Compound & System & Functional & Remark & Weight of the assigned motion in the band [%] \\
\hline
amorphous SiO2 with 4.1 OH per nm² & band of the antisymmetric Si-Cl stretch of Cl bonded to Si (mixed with the motion of the slab's own bonds; the higher in wavenumber of 2 such; one mode per cell) at the reacting site after the step O-H* + SiCl4 → O-SiCl3* + HCl, 1.5 nm² cell & r2SCAN+rVV10 & one small patch, and a learned potential made the glass; the product may have lower forms; less sure, as it couples to atoms that were held & 69 \\
otherwise H-covered Si(110) & band of the bend of SiH bonded to Ge (mixed with the bend of SiH bonded to three Si; one mode per cell) at the reacting site after the step SiH3* → SiH* + H2(g) (at two bonded surface atoms (Ge-SiH3 and Ge-H)), 1.3 nm² cell & r2SCAN+rVV10 & the product may have lower forms & 54 \\